First-principles data

* methyl-terminated amorphous SiO$_2$ with residual OH (2.8 Si-CH$_3$ and 1.4 OH per nm²), a model of SiOCH, tris(tert-butoxy)(hydroxy)silane adsorbed, in-plane cell area 1.45 nm²: r²SCAN+rVV10 (remark: not checked against measurements; one patch of a glass that a learned potential made; the slab may have a lower form) adsorption energy for molecular (undissociated) adsorption, negative if favorable -1.09 eV